The (110) surface of AgS2O7 in C2/c was studied in the study of adsorption in HSE06 (starting from r²SCAN's structures), where its energy of adsorption of H2O from the Heyd–Scuseria–Ernzerhof (HSE06) functional equals -0.48 eV. Within the study of adsorption in HSE06 (starting from r²SCAN's structures), the (010) surface plane of SmTiO2N in Pmc21 is found to have an energy of adsorption of H2O from the Heyd–Scuseria–Ernzerhof (HSE06) functional of -0.71 eV. Within the study of adsorption in HSE06 (starting from r²SCAN's structures), the (001) surface plane of Ba2CuTaNb2O10 in P4/mmm (slab: large) is found to have an energy of adsorption of H2O from the Heyd–Scuseria–Ernzerhof (HSE06) functional of -0.79 eV, an energy of adsorption of NH3 from the Heyd–Scuseria–Ernzerhof (HSE06) functional of -1.21 eV and a HSE06 adsorption energy difference (H2O minus NH3) of 0.41 eV. Within the study of adsorption in HSE06 (starting from r²SCAN's structures), the (001) surface plane of BaCu2VO5 in P212121 is found to have an energy of adsorption of H2O from the Heyd–Scuseria–Ernzerhof (HSE06) functional of -0.86 eV. The (001) surface plane of Ba4IrO7 in P-1 was studied in the study of adsorption in HSE06 (starting from r²SCAN's structures), where its energy of adsorption of H2O from the Heyd–Scuseria–Ernzerhof (HSE06) functional equals -0.68 eV. The (110) surface plane of AgCuZnSiS4 in I-4 (slab: large) was studied in the study of adsorption in HSE06 (starting from r²SCAN's structures), where its energy of adsorption of H2O from the Heyd–Scuseria–Ernzerhof (HSE06) functional equals -1.03 eV. The (001) surface plane of K2Ag8MnAl5F28 in P4/m (slab: large) was studied in the study of adsorption in HSE06 (starting from r²SCAN+rVV10's structures) (remark: on one of two sides that nearly tie), where its energy of adsorption of H2O from the Heyd–Scuseria–Ernzerhof (HSE06) functional equals -0.74 eV. The (100) surface plane of ramsdellite manganese(IV) oxide was studied in the study of adsorption in HSE06 (starting from r²SCAN's structures), where its energy of adsorption of H2O from the Heyd–Scuseria–Ernzerhof (HSE06) functional equals -0.96 eV, its energy of adsorption of NH3 from the Heyd–Scuseria–Ernzerhof (HSE06) functional equals -1.35 eV and its HSE06 adsorption energy difference (H2O minus NH3) equals 0.39 eV.